Relaxed structures from a DFT study of interstitial H near the interface of SiO2 on relaxed Si0.5Ge0.5(001)

They can include metastable forms and reference structures, such as a clean host or a free molecule. Learned potentials proposed many of the starting structures, and made any amorphous part.

A periodic cell (Ge47H5O72Si89, net moment 1 μB), relaxed in r2SCAN:
213
Lattice="11.1006 0 0 0 11.1006 0 0.0499 0.6202 30.3851" pbc="T T T"
H 2.756 8.374 0.02
O 10.447 5.628 0.169
O 11.008 0.385 0.335
Ge 1.727 7.369 0.532
O 5.396 9.191 0.509
O 3.558 10.965 0.518
Ge 6.666 1.182 0.571
Si 4.741 4.824 0.698
Si 1.012 1.496 0.806
Si 6.668 6.316 0.768
Si 9.968 10.298 0.779
Si 9.572 4.488 0.93
Si 5.902 8.296 1.784
Si 2.726 0.349 1.878
Ge 5.639 2.96 1.931
Si 2.893 5.762 1.894
Ge 0.12 8.598 1.946
Si 8.276 0.169 2.048
Ge 11.025 3.064 2.108
Si 8.228 5.655 2.357
Ge 4.15 1.617 3.323
Si 1.494 4.403 3.323
Ge 4.264 7.188 3.268
Si 7.027 9.762 3.334
Si 1.541 9.921 3.332
Ge 9.755 7.198 3.372
Ge 9.634 1.592 3.453
Si 6.948 4.182 3.569
Ge 0.052 0.149 4.72
Ge 5.56 0.096 4.66
Si 2.808 3.013 4.737
Ge 0.059 5.734 4.73
Si 2.873 8.546 4.714
Ge 5.53 5.685 4.769
Si 8.4 8.539 4.8
Si 8.347 2.927 4.925
Ge 1.445 1.583 6.117
Ge 1.479 7.142 6.11
Ge 7.009 7.09 6.127
Si 4.179 9.895 6.127
Ge 6.953 1.474 6.167
Si 4.131 4.349 6.171
Si 9.749 4.361 6.159
Si 9.749 9.906 6.158
Ge 0.043 2.987 7.532
Ge 5.562 2.957 7.522
Si 2.775 5.71 7.533
Si 8.358 5.692 7.53
Ge 0.056 8.535 7.529
Ge 5.589 8.528 7.505
Si 2.801 11.248 7.503
Si 8.357 11.223 7.543
Ge 4.137 1.557 8.912
Ge 9.713 1.56 8.907
Si 6.996 4.317 8.906
Si 1.429 4.352 8.924
Ge 4.155 7.116 8.898
Ge 9.708 7.114 8.907
Si 1.458 9.892 8.924
Si 6.989 9.877 8.908
Si 2.788 2.987 10.286
Si 8.357 2.962 10.296
Ge 5.559 5.681 10.275
Ge 11.096 5.685 10.306
Si 2.802 8.51 10.313
Si 8.326 8.52 10.279
Ge 5.571 11.238 10.284
Ge 0.036 11.253 10.304
Si 9.692 9.873 11.639
Ge 1.442 1.6 11.699
Ge 6.986 1.562 11.68
Si 4.143 4.33 11.673
Si 9.695 4.319 11.699
Ge 1.427 7.072 11.703
Ge 6.954 7.116 11.664
Si 4.169 9.882 11.677
Si 8.302 5.694 13.025
Ge 11.058 8.5 13.028
Si 8.348 11.218 13.033
Si 2.836 11.276 13.031
Ge 0.021 2.998 13.123
Ge 5.57 3.002 13.051
Si 2.764 5.619 13.104
Ge 5.53 8.498 13.091
Si 1.388 9.933 14.298
Ge 9.66 1.57 14.44
Si 6.91 4.429 14.441
Ge 9.675 7.026 14.437
Si 7.032 9.825 14.414
Ge 4.223 1.56 14.454
Ge 4.046 7.091 14.474
Si 1.444 4.285 14.605
Si 8.292 3.057 15.739
Si 2.576 8.527 15.732
Si 8.343 8.462 15.832
Ge 5.7 11.208 15.787
Ge 11.118 11.227 15.751
Ge 0.037 5.742 15.948
Ge 5.476 5.747 15.892
Si 2.817 2.829 15.971
Ge 3.82 10.123 16.912
Si 10.165 9.44 17.006
Si 7.082 1.599 17.069
Si 0.783 7.753 17.091
Si 6.886 7.145 17.177
Ge 9.84 4.111 17.263
Si 4.225 4.235 17.266
Si 2.844 1.034 17.646
H 10.845 3.025 17.673
O 8.373 0.939 17.872
O 7.711 6.143 18.15
O 5.971 8.041 18.206
H 4.074 9.599 18.307
Si 5.425 2.557 18.398
O 4.18 1.49 18.536
O 3.275 4.937 18.453
O 9.793 9.931 18.557
O 1.005 7.595 18.726
O 1.725 0.671 18.807
Si 8.818 5.351 19.011
Si 8.602 10.932 19.017
O 7.213 10.139 19.113
Si 6.31 8.893 19.533
O 0.901 5.13 19.578
Si 2.37 4.497 19.723
O 9.824 6.465 19.667
O 2.158 2.93 19.841
Si 0.33 6.617 19.824
O 5.978 2.905 19.9
Si 1.691 1.454 20.231
O 8.067 4.535 20.2
O 5.003 9.511 20.269
O 8.893 0.543 20.433
O 7.079 7.939 20.61
O 0.197 1.451 20.829
Si 6.657 4.042 20.828
O 5.625 5.282 20.921
O 3.02 4.975 21.117
O 4.037 7.349 21.237
O 0.748 7.139 21.285
O 2.679 0.875 21.369
Si 10.074 0.681 21.521
Si 4.288 5.814 21.632
Si 4.464 8.846 21.646
O 10.501 10.293 21.999
Si 7.118 8.064 22.228
O 6.914 3.44 22.299
O 3.214 9.6 22.282
O 8.424 8.878 22.637
O 5.736 8.81 22.675
Si 2.676 11.064 22.709
O 9.588 1.475 22.825
O 7.159 6.621 22.941
Si 0.695 6.973 22.884
Si 9.869 9.34 23.143
O 4.37 5.692 23.246
O 11.092 5.588 23.313
H 1.344 10.968 23.285
O 10.911 8.175 23.469
O 2.145 7.021 23.571
O 3.666 0.532 23.839
Si 6.624 3.247 23.875
O 5.197 2.586 24.139
O 9.806 3.616 24.25
Si 9.263 2.116 24.264
Si 3.338 6.283 24.357
O 7.672 2.178 24.471
Si 7.341 6.153 24.484
O 9.595 10.08 24.534
O 6.729 4.668 24.646
Si 10.2 5.125 24.572
O 8.925 6.095 24.762
Si 4.287 1.525 24.928
O 2.809 5.049 25.242
O 4.054 7.393 25.281
O 9.897 1.317 25.516
O 6.661 7.219 25.499
O 3.142 2.439 25.617
Si 10.208 10.854 25.785
O 0.716 10.67 25.928
O 11.011 5.175 25.959
O 5.031 0.65 26.077
Si 3.209 3.902 26.298
Si 5.3 7.659 26.28
O 5.295 9.207 26.755
O 4.663 4.204 26.937
O 9.549 10.254 27.142
O 3.005 10.473 27.187
Si 4.621 10.623 27.176
Si 1.493 10.975 27.324
O 2.198 3.902 27.532
Si 10.688 5.097 27.532
O 1.323 1.436 27.647
O 5.144 6.724 27.592
O 9.178 5.609 27.845
O 10.847 3.575 28.098
Si 5.25 5.181 28.079
Si 1.211 2.894 28.294
O 6.784 4.706 28.262
O 0.65 6.08 28.267
Si 10.238 9.737 28.516
O 0.713 10.173 28.5
O 10.267 8.145 28.738
O 5.058 11.108 28.661
Si 8.04 5.417 28.976
Si 0.207 7.103 29.444
O 4.475 5.063 29.499
H 7.404 2.31 29.697
O 7.487 6.804 29.66
O 9.41 10.386 29.741
O 1.647 2.827 29.842
O 8.648 4.458 30.151
Si 5.082 11.265 30.284

A periodic cell (Ge47H5O72Si89, net moment 1 μB), relaxed in r2SCAN:
213
Lattice="11.1006 0 0 0 11.1006 0 0.0499 0.6202 30.3851" pbc="T T T"
O 10.458 5.591 0.141
O 10.971 0.393 0.335
O 5.382 9.206 0.418
Ge 6.654 1.176 0.518
Ge 1.697 7.354 0.466
O 3.551 10.983 0.453
Si 4.71 4.81 0.679
Si 6.642 6.318 0.728
Si 0.981 1.507 0.783
Si 9.939 10.301 0.779
Si 9.547 4.48 0.893
Si 5.87 8.321 1.707
Si 2.725 0.347 1.818
Ge 5.636 2.953 1.904
Si 2.861 5.764 1.865
Ge 0.113 8.588 1.913
Si 8.245 0.183 2.04
Ge 10.989 3.062 2.107
Si 8.211 5.666 2.324
Ge 4.24 7.201 3.219
Ge 4.138 1.615 3.283
Si 1.471 4.404 3.297
Ge 9.742 7.199 3.34
Si 6.995 9.76 3.294
Si 1.533 9.919 3.287
Ge 9.607 1.593 3.447
Si 6.94 4.185 3.536
Ge 5.54 0.096 4.641
Ge 0.045 0.142 4.698
Si 2.794 3.01 4.71
Ge 0.041 5.735 4.717
Ge 5.513 5.699 4.735
Si 2.861 8.549 4.692
Si 8.375 8.538 4.769
Si 8.325 2.935 4.924
Ge 1.439 1.578 6.092
Si 4.123 4.348 6.138
Si 9.739 4.361 6.147
Ge 1.47 7.14 6.087
Ge 6.998 7.089 6.103
Si 4.166 9.893 6.107
Si 9.735 9.898 6.128
Ge 6.936 1.469 6.151
Ge 0.039 2.979 7.523
Ge 5.545 2.957 7.517
Si 2.77 5.706 7.522
Si 8.348 5.695 7.527
Ge 0.041 8.529 7.52
Ge 5.582 8.529 7.497
Si 2.795 11.249 7.498
Si 8.349 11.215 7.534
Ge 4.137 1.548 8.915
Ge 9.709 1.551 8.892
Si 1.429 4.339 8.911
Si 6.988 4.313 8.894
Ge 4.156 7.111 8.879
Ge 9.704 7.107 8.905
Si 1.449 9.89 8.907
Si 6.984 9.871 8.906
Si 2.785 2.978 10.3
Si 8.355 2.955 10.292
Ge 5.557 5.682 10.28
Ge 11.099 5.669 10.311
Si 2.802 8.508 10.298
Si 8.32 8.512 10.292
Ge 0.027 11.245 10.309
Ge 5.581 11.241 10.311
Si 9.683 9.868 11.648
Ge 1.435 1.584 11.706
Ge 7.004 1.571 11.706
Si 4.146 4.33 11.675
Si 9.694 4.297 11.702
Ge 1.44 7.067 11.678
Ge 6.959 7.098 11.678
Si 4.17 9.863 11.677
Si 8.304 5.662 13.048
Ge 11.068 8.474 13.011
Si 2.83 11.251 13.039
Ge 5.587 3.029 13.079
Ge 11.119 2.983 13.149
Si 2.77 5.631 13.105
Ge 5.533 8.483 13.111
Si 8.368 11.229 13.08
Si 1.385 9.878 14.289
Ge 4.227 1.562 14.432
Ge 9.705 6.991 14.421
Si 7.024 9.827 14.429
Ge 9.695 1.55 14.516
Si 6.925 4.434 14.521
Ge 4.072 7.06 14.503
Si 1.455 4.296 14.592
Si 2.614 8.508 15.739
Si 8.29 3.023 15.824
Si 8.387 8.447 15.786
Ge 0.089 11.198 15.82
Ge 5.67 11.216 15.803
Si 2.821 2.837 15.935
Ge 0.037 5.712 15.975
Ge 5.497 5.779 16.004
Ge 3.728 10.236 16.896
Si 10.188 9.385 16.996
Si 2.008 0.838 17.057
Si 7.075 1.531 17.141
Si 0.831 7.72 17.099
Ge 9.808 4.127 17.346
Si 4.224 4.185 17.326
Si 6.95 7.275 17.258
H 10.807 3.046 17.776
O 8.348 0.818 17.91
O 7.671 6.191 18.219
O 6.322 8.42 18.244
H 3.951 9.829 18.34
O 3.266 4.971 18.433
Si 5.466 2.533 18.511
O 9.795 9.828 18.532
O 1.811 0.718 18.686
O 1.097 7.573 18.722
O 4.289 1.487 18.919
Si 8.816 5.447 19.082
Si 8.841 10.994 19.15
O 0.883 5.109 19.557
O 9.873 6.572 19.595
Si 2.861 1.417 19.75
Si 2.363 4.485 19.709
Si 6.487 9.067 19.732
O 7.5 10.319 19.741
O 2.255 2.913 19.781
Si 0.376 6.624 19.826
O 6.227 3.026 19.854
O 9.637 0.785 20.227
O 5.053 9.587 20.258
O 8.121 4.748 20.365
O 7.056 7.951 20.775
Si 6.702 4.159 20.896
O 5.562 5.297 20.928
O 2.97 4.992 21.104
O 3.963 7.379 21.052
O 3.177 0.782 21.153
O 0.746 7.117 21.302
Si 4.283 8.905 21.533
O 0.857 0.746 21.614
Si 4.212 5.887 21.584
Si 10.388 0.48 21.655
O 10.053 10.013 21.924
O 2.957 9.612 22
O 6.902 3.476 22.329
Si 6.87 8.022 22.394
Si 2.244 11.103 22.399
O 5.448 8.752 22.694
O 9.645 1.331 22.819
Si 0.579 6.939 22.895
O 6.911 6.527 23.005
O 8.066 8.815 23.081
O 4.236 5.825 23.203
Si 9.611 9.207 23.235
O 11.058 5.493 23.271
H 1.3 10.43 23.354
O 10.608 7.982 23.455
O 3.153 0.692 23.646
O 1.985 7.099 23.657
Si 6.544 3.122 23.866
O 5.126 2.405 24.012
Si 9.238 2.017 24.209
O 9.747 3.527 24.178
O 7.636 2.059 24.396
Si 3.232 6.367 24.354
Si 10.119 5.035 24.498
Si 7.205 6.013 24.514
O 9.621 10.04 24.593
Si 4.013 1.463 24.717
O 6.593 4.524 24.7
O 8.805 5.953 24.694
O 2.764 5.11 25.245
O 3.979 7.436 25.306
O 9.856 1.3 25.53
O 3.068 2.498 25.542
O 6.579 7.075 25.579
Si 10.191 10.851 25.819
O 10.92 5.111 25.9
O 4.715 11.604 25.863
O 0.686 10.663 26.026
Si 3.162 3.924 26.251
Si 5.23 7.631 26.304
O 5.281 9.182 26.774
O 4.611 4.199 26.924
Si 4.52 10.583 27.098
O 9.493 10.273 27.181
O 2.936 10.329 27.342
Si 1.459 10.937 27.413
O 2.164 3.913 27.509
Si 10.635 5.059 27.472
O 5.028 6.724 27.641
O 1.382 1.411 27.728
O 9.13 5.574 27.818
O 10.82 3.55 28.076
Si 5.175 5.17 28.07
O 0.584 6.077 28.192
Si 1.2 2.899 28.279
O 6.715 4.71 28.27
Si 10.164 9.734 28.54
O 5.044 11.178 28.546
O 0.631 10.183 28.596
O 10.196 8.136 28.749
Si 7.992 5.407 28.944
Si 0.162 7.081 29.383
O 4.417 5.016 29.506
O 7.47 6.807 29.636
H 7.434 2.327 29.681
O 1.598 2.886 29.849
O 9.332 10.363 29.781
O 8.604 4.459 30.135
Si 5.063 11.279 30.169
H 2.787 8.982 30.369

A periodic cell (Ge47H5O72Si89, charge -1), relaxed in r2SCAN:
213
Lattice="11.1006 0 0 0 11.1006 0 0.0499 0.6202 30.3851" pbc="T T T"
O 10.361 5.531 0.047
O 11.02 0.369 0.317
Ge 1.631 7.267 0.394
O 5.403 9.157 0.384
Ge 6.632 1.144 0.511
O 3.543 10.896 0.5
Si 4.668 4.774 0.698
Si 6.609 6.274 0.739
Si 9.958 10.29 0.743
Si 1.032 1.457 0.851
Si 9.505 4.439 0.889
Si 5.859 8.286 1.698
Si 2.734 0.271 1.878
Ge 5.621 2.92 1.898
Si 2.824 5.741 1.855
Ge 0.106 8.552 1.868
Si 8.253 0.156 2.006
Ge 10.984 3.04 2.083
Si 8.202 5.645 2.325
Ge 4.216 7.181 3.206
Ge 4.145 1.58 3.301
Si 1.456 4.379 3.299
Ge 9.739 7.182 3.33
Si 6.997 9.739 3.276
Si 1.521 9.852 3.297
Ge 9.601 1.57 3.431
Si 6.932 4.158 3.533
Ge 5.556 11.173 4.638
Ge 0.037 0.116 4.674
Si 2.791 2.988 4.699
Ge 0.035 5.718 4.705
Ge 5.504 5.673 4.713
Si 2.857 8.514 4.699
Si 8.378 8.524 4.751
Si 8.327 2.911 4.907
Ge 1.434 1.555 6.077
Si 4.118 4.332 6.131
Si 9.736 4.344 6.138
Ge 1.465 7.114 6.093
Ge 6.993 7.074 6.084
Si 4.168 9.875 6.102
Si 9.732 9.883 6.121
Ge 6.944 1.452 6.15
Ge 5.554 2.948 7.495
Ge 0.044 2.966 7.5
Si 2.772 5.687 7.51
Si 8.347 5.685 7.502
Ge 0.045 8.521 7.503
Ge 5.589 8.517 7.479
Si 2.798 11.238 7.478
Si 8.358 11.205 7.522
Ge 4.141 1.545 8.895
Ge 9.718 1.544 8.883
Si 1.433 4.326 8.902
Si 6.991 4.31 8.882
Ge 4.159 7.103 8.867
Ge 9.704 7.102 8.888
Si 1.453 9.884 8.896
Si 6.99 9.864 8.895
Si 2.8 2.975 10.277
Si 8.366 2.957 10.265
Ge 5.566 5.683 10.257
Ge 11.106 5.667 10.28
Si 2.811 8.508 10.275
Si 8.331 8.512 10.27
Ge 0.041 11.243 10.292
Ge 5.589 11.245 10.281
Si 9.692 9.87 11.635
Ge 1.456 1.588 11.691
Ge 7.014 1.577 11.685
Si 4.157 4.333 11.659
Si 9.703 4.303 11.677
Ge 1.442 7.07 11.659
Ge 6.968 7.103 11.663
Si 4.18 9.872 11.652
Si 8.324 5.671 13.021
Ge 11.076 8.476 12.99
Si 2.853 11.259 13.021
Ge 0.037 2.998 13.108
Ge 5.611 3.046 13.055
Si 2.782 5.64 13.076
Ge 5.548 8.505 13.078
Si 8.379 11.238 13.053
Si 1.4 9.883 14.263
Ge 4.262 1.577 14.415
Ge 9.708 7.001 14.414
Si 7.032 9.848 14.414
Ge 9.712 1.575 14.475
Si 6.953 4.453 14.503
Ge 4.087 7.082 14.464
Si 1.455 4.317 14.562
Si 2.632 8.517 15.715
Si 8.332 3.043 15.801
Si 8.387 8.468 15.774
Ge 0.092 11.213 15.772
Ge 5.718 11.248 15.81
Si 2.83 2.862 15.887
Ge 0.052 5.735 15.966
Ge 5.539 5.843 15.961
Ge 3.76 10.244 16.86
Si 2.023 0.841 16.975
Si 10.196 9.409 16.957
Si 0.841 7.755 17.079
Si 7.145 1.57 17.151
Si 4.243 4.253 17.222
Ge 9.826 4.152 17.342
Si 6.969 7.327 17.296
H 10.823 3.07 17.778
O 8.395 0.911 18.014
O 7.672 6.197 18.217
O 3.324 5.098 18.331
H 3.959 9.854 18.317
Si 5.504 2.636 18.414
O 6.402 8.453 18.355
O 9.801 9.84 18.5
O 1.852 0.735 18.633
O 1.074 7.66 18.715
O 4.36 1.527 18.823
Si 8.819 5.461 19.09
Si 8.925 11.022 19.185
O 0.91 5.183 19.436
O 2.276 3.015 19.547
Si 2.913 1.551 19.556
Si 2.398 4.597 19.574
O 9.871 6.595 19.59
O 6.133 3.193 19.792
Si 0.377 6.671 19.805
Si 6.565 9.121 19.834
O 7.581 10.375 19.822
O 9.861 0.739 20.235
O 8.1 4.791 20.378
O 5.109 9.637 20.353
Si 6.653 4.256 20.887
O 7.098 8.036 20.924
O 2.999 5.001 21.002
O 5.563 5.447 20.96
O 3.146 1.062 21.057
O 3.864 7.446 21.086
O 0.791 7.082 21.284
Si 4.161 5.938 21.591
Si 4.296 8.923 21.578
Si 10.377 11.483 21.751
O 9.813 9.985 21.927
O 3.003 9.764 22.021
O 0.884 11.426 22.016
Si 2.478 11.286 22.237
O 6.763 3.471 22.27
Si 6.836 8.019 22.539
O 9.733 1.394 22.802
O 5.376 8.717 22.786
Si 0.488 6.813 22.872
O 11.048 5.332 23.144
O 6.895 6.509 23.079
O 4.112 5.833 23.201
O 10.43 7.861 23.236
O 7.935 8.868 23.329
Si 9.515 9.145 23.268
O 1.884 7.131 23.65
O 3.021 0.678 23.677
Si 6.497 3.077 23.816
O 5.089 2.291 23.956
O 9.613 3.668 24.062
Si 9.242 2.151 24.161
O 7.619 2.018 24.268
Si 3.106 6.371 24.368
Si 7.18 5.928 24.584
O 9.846 10.008 24.557
Si 3.965 1.454 24.748
O 6.485 4.454 24.675
Si 10.238 5.151 24.652
O 8.737 5.882 24.842
H 10.943 6.401 25.168
O 2.639 5.101 25.251
O 3.878 7.415 25.331
O 9.81 1.342 25.466
O 3.027 2.509 25.528
O 6.468 6.977 25.62
Si 10.218 10.924 25.79
O 4.626 11.556 25.859
O 0.721 10.815 26.024
O 10.733 4.352 26.065
Si 3.067 3.934 26.269
Si 5.144 7.581 26.326
O 5.248 9.146 26.759
O 4.525 4.224 26.913
O 9.507 10.307 27.129
Si 4.482 10.531 27.115
O 2.907 10.25 27.349
Si 1.464 10.934 27.449
O 2.115 3.874 27.556
Si 10.564 4.806 27.568
O 4.923 6.717 27.688
O 1.474 1.378 27.866
O 9.072 5.388 27.887
Si 5.087 5.156 28.097
O 0.471 6.002 28.082
O 6.616 4.669 28.297
Si 1.267 2.855 28.451
O 10.863 3.463 28.477
Si 10.137 9.709 28.49
O 5.003 11.15 28.547
O 0.61 10.122 28.561
O 10.135 8.108 28.673
Si 7.913 5.319 28.987
Si 0.076 7.006 29.282
O 4.333 4.984 29.528
H 7.384 2.265 29.645
O 7.422 6.751 29.638
O 9.338 10.362 29.741
O 1.81 2.814 29.975
O 8.479 4.391 30.218
Si 5.045 11.238 30.182
H 2.734 8.88 30.285

A periodic cell (Ge47H5O72Si89, charge -1), relaxed in r2SCAN:
213
Lattice="11.1006 0 0 0 11.1006 0 0.0499 0.6202 30.3851" pbc="T T T"
H 2.733 8.341 0.014
O 10.454 5.57 0.18
O 10.892 0.344 0.396
O 5.381 9.188 0.412
Ge 6.652 1.146 0.529
Ge 1.699 7.333 0.508
O 3.545 10.959 0.469
Si 4.711 4.792 0.715
Si 0.943 1.445 0.754
Si 6.629 6.313 0.752
Si 9.527 4.461 0.913
Si 9.916 10.24 0.926
Si 5.86 8.313 1.717
Si 2.702 0.334 1.82
Ge 5.64 2.93 1.919
Si 2.867 5.748 1.896
Ge 0.141 8.556 1.992
Si 8.218 0.172 2.102
Ge 10.999 3.038 2.078
Si 8.202 5.653 2.338
Ge 4.246 7.194 3.243
Ge 4.123 1.599 3.29
Si 1.463 4.383 3.307
Si 6.966 9.745 3.33
Si 1.556 9.911 3.332
Ge 9.738 7.171 3.377
Ge 9.617 1.593 3.461
Si 6.941 4.17 3.558
Ge 0.045 0.136 4.706
Si 2.792 2.999 4.713
Ge 0.042 5.71 4.731
Ge 5.52 5.684 4.746
Si 2.879 8.541 4.719
Ge 5.521 11.187 4.657
Si 8.373 8.527 4.781
Si 8.341 2.932 4.932
Ge 1.442 1.571 6.104
Si 4.122 4.34 6.146
Ge 1.472 7.128 6.097
Ge 7.002 7.079 6.12
Si 4.171 9.886 6.141
Si 9.736 9.892 6.138
Ge 6.942 1.464 6.152
Si 9.746 4.352 6.173
Ge 0.051 2.973 7.528
Ge 5.558 2.956 7.506
Si 2.776 5.7 7.519
Si 8.357 5.692 7.53
Ge 0.049 8.527 7.514
Ge 5.597 8.526 7.504
Si 2.797 11.247 7.504
Si 8.355 11.214 7.529
Ge 9.719 1.546 8.894
Ge 4.147 1.553 8.91
Si 1.44 4.337 8.916
Si 6.995 4.313 8.896
Ge 4.162 7.109 8.881
Ge 9.712 7.111 8.906
Si 1.452 9.889 8.912
Si 6.998 9.873 8.911
Si 2.805 2.982 10.288
Si 8.368 2.958 10.274
Ge 5.57 5.687 10.268
Ge 11.112 5.673 10.293
Si 2.813 8.512 10.285
Si 8.338 8.519 10.284
Ge 0.039 11.246 10.305
Ge 5.593 11.25 10.293
Si 9.696 9.873 11.648
Ge 1.46 1.59 11.698
Ge 7.019 1.579 11.693
Si 4.162 4.338 11.668
Si 9.708 4.303 11.68
Ge 1.447 7.074 11.668
Ge 6.973 7.107 11.67
Si 4.182 9.875 11.659
Si 8.33 5.671 13.021
Ge 11.082 8.478 12.996
Si 2.855 11.257 13.028
Ge 0.039 2.999 13.113
Ge 5.613 3.046 13.057
Si 2.785 5.644 13.08
Ge 5.549 8.507 13.082
Si 8.381 11.24 13.06
Si 1.402 9.881 14.273
Ge 4.267 1.574 14.415
Ge 9.718 6.997 14.412
Si 7.035 9.847 14.415
Ge 9.717 1.572 14.477
Si 6.958 4.451 14.496
Ge 4.087 7.085 14.467
Si 1.46 4.319 14.561
Si 2.635 8.515 15.726
Si 8.334 3.043 15.792
Si 8.391 8.459 15.762
Ge 0.089 11.208 15.779
Ge 5.723 11.247 15.812
Si 2.829 2.858 15.877
Ge 5.542 5.836 15.946
Ge 0.065 5.739 15.969
Ge 3.76 10.25 16.858
Si 2.021 0.843 16.973
Si 10.193 9.396 16.955
Si 7.16 1.565 17.146
Si 0.848 7.755 17.102
Si 4.244 4.247 17.201
Ge 9.829 4.154 17.325
Si 6.96 7.325 17.272
H 10.819 3.075 17.781
O 8.427 0.914 17.984
O 7.661 6.208 18.213
O 3.321 5.095 18.305
O 6.361 8.459 18.297
H 3.947 9.865 18.315
Si 5.505 2.629 18.394
O 9.773 9.809 18.488
O 1.85 0.743 18.628
O 1.077 7.662 18.744
O 4.358 1.526 18.801
Si 8.819 5.465 19.059
Si 8.913 11.007 19.171
O 0.918 5.181 19.445
Si 2.919 1.549 19.552
O 2.289 3.017 19.553
Si 2.409 4.598 19.559
O 9.87 6.589 19.575
O 7.526 10.402 19.747
O 6.109 3.203 19.777
Si 0.368 6.663 19.816
Si 6.529 9.137 19.775
O 9.843 0.701 20.228
O 8.12 4.771 20.347
O 5.074 9.665 20.291
Si 6.668 4.254 20.855
O 7.057 8.051 20.854
O 3.17 1.052 21.046
O 3.033 5.017 20.974
O 5.603 5.46 20.97
O 3.879 7.467 21.047
O 0.739 7.018 21.328
Si 4.302 8.952 21.541
Si 4.189 5.969 21.552
Si 10.356 11.336 21.728
O 9.871 9.817 21.828
O 0.875 11.477 21.949
O 2.976 9.75 21.985
O 6.82 3.459 22.235
Si 2.452 11.275 22.202
Si 6.908 8.17 22.488
O 5.397 8.787 22.736
O 9.615 1.262 22.755
Si 0.433 6.835 22.913
O 6.972 6.655 23.068
O 7.986 9.099 23.15
O 4.125 5.88 23.159
O 10.976 5.345 23.262
O 10.386 7.81 23.377
Si 9.64 9.262 23.456
O 3.005 0.647 23.652
O 1.83 7.054 23.714
Si 6.476 3.096 23.77
H 10.718 10.291 23.813
O 5.146 2.188 23.885
Si 9.251 1.858 24.209
O 7.675 2.197 24.335
O 10.046 3.243 24.414
Si 3.139 6.371 24.351
Si 10.116 4.84 24.536
Si 7.118 5.935 24.506
O 6.307 4.516 24.553
Si 3.991 1.399 24.695
O 8.668 5.54 24.688
O 9.274 9.258 25.133
O 2.76 5.092 25.252
O 3.922 7.434 25.281
O 9.598 0.856 25.412
O 3.108 2.507 25.455
O 6.516 6.959 25.628
O 4.61 11.508 25.834
O 10.899 5.189 25.91
Si 9.953 10.457 25.916
O 0.486 10.362 26.114
Si 3.149 3.897 26.246
Si 5.164 7.575 26.309
O 5.198 9.127 26.788
O 4.575 4.142 26.971
Si 4.415 10.515 27.11
O 2.824 10.288 27.327
O 9.361 10.32 27.442
Si 1.311 10.835 27.411
O 1.222 1.344 27.527
O 2.105 3.81 27.454
Si 10.611 5.063 27.479
O 4.915 6.679 27.645
O 9.114 5.588 27.835
O 10.753 3.52 28.01
Si 5.137 5.141 28.099
Si 1.102 2.799 28.185
O 0.589 6.013 28.245
O 6.694 4.728 28.263
O 4.955 11.138 28.537
Si 10.116 9.699 28.7
O 0.575 10.21 28.726
O 10.227 8.092 28.77
Si 7.972 5.417 28.955
Si 0.177 7.041 29.424
O 4.406 4.979 29.543
O 7.443 6.81 29.649
H 7.456 2.293 29.702
O 1.522 2.711 29.745
O 9.285 10.195 29.994
O 8.582 4.461 30.139
Si 5.043 11.256 30.166
